Computed values

We ran RPBE ΔSCF on r2SCAN+rVV10 geometries on an S atom (bonded to 3 O and C) of intact adsorbed MeSO3H on bare Mo(110) surface (adsorbed at a surface density of 0.89 × 10¹⁴ per cm²) (remark: not checked against measurements; at best metastable, as a reacted form is lower) and found that its core-level S 2p3/2 binding-energy shift (relative to S bonded to 3 O and C in gaseous MeSO3H, after adding the adsorbate-free surface's work function) is -0.89 eV.
We ran PBEsol ΔSCF on r2SCAN+rVV10 geometries on an S atom (bonded to H and C, and to Si of the surface) of intact adsorbed EtSH on unpassivated silicon (100) in the p(2×2) tilted-dimer structure (adsorbed at a surface density of 0.85 × 10¹⁴ per cm²) (remark: not checked against measurements; at best metastable, as a reacted form is lower) and found that its ΔEB(S 2p3/2) relative to S bound to H and C in C₂H₅SH(g) is -0.10 eV.
When an S atom (bonded to 2 H, and to Al of the surface; donating an H bond to O) of intact adsorbed H2S on bare amorphous Al2O3 (coverage 0.90 per nm²) is calculated with r2SCAN ΔSCF on r2SCAN+rVV10 geometries (remark: not checked against measurements; one small patch, and a learned potential made the glass; at best metastable, as a reacted form is lower), the EB(S 2p3/2) − EB(S 2p3/2 of S bonded to 2 H in gas-phase H2S) is 0.39 eV, the S 2p3/2 XPS shift due to initial-state effects, relative to S with 2 bonded H neighbors in H2S vapor is 1.80 eV and the final-state effect on the S 2p3/2 core-electron binding energy shift from S bonded to 2 H in gaseous H2S is -1.41 eV.
When an S atom (in OS; bonded to O, and to 2 Ru of the surface) of reacted SOCl2 (split into OS (on Ru) and 2 × Cl (on Ru)) on bare Ru(0001) surface (adsorbed at a surface density of 0.99 × 10¹⁴ per cm²) is calculated with RPBE ΔSCF on r2SCAN+rVV10 geometries (remark: not checked against measurements; other products may be lower), the S 2p3/2 binding energy plus the adsorbate-free surface's work function, minus the 2p3/2 binding energy of S bonded to O and 2 Cl in gas-phase SOCl2 is -6.38 eV.
We ran r2SCAN ΔSCF on r2SCAN+rVV10 geometries on an S atom (in CH3O3S; bonded to 3 O and C) of reacted MeSO3H (split into CH3O3S (on Hf) and H (on O)) on amorphous HfO2 surface with OH at an areal density of 6.7 nm⁻² (adsorbed at a surface density of 0.84 × 10¹⁴ per cm²) (remark: not checked against measurements; one small patch, and a learned potential made the glass; other products may be lower) and found that its EB(S 2p3/2) − EB(S 2p3/2, S bonded to 3 O and C in gas-phase MeSO3H) is -2.09 eV, its initial-state part of the S 2p3/2 shift (relative to S bonded to 3 O and C in gaseous MeSO3H) is -0.59 eV and its final-state (screening) part of the S 2p3/2 shift (relative to S bonded to 3 O and C in gaseous MeSO3H) is -1.50 eV.